{"formula": "Tl3SO3F3", "sg": "R3, #146", "xc": "r2SCAN meta-GGA", "atomic volume [Å³ per atom]": 22.3}
{"formula": "TaTiCo2", "sg": "Pmmm", "case": "Pmmm order", "xc": "r2SCAN meta-GGA", "atomic volume [Å³ per atom]": 14.0}
{"formula": "AlSiO3", "sg": "P-31m, #162", "case": "-2% uniaxial strain along [1-100]", "xc": "r2SCAN meta-GGA", "atomic volume [Å³ per atom]": 10.6}
{"formula": "CaLuSeS", "sg": "P4mm, #99", "xc": "SevenNet-0 (machine-learned potential)", "atomic volume [Å³ per atom]": 22.7}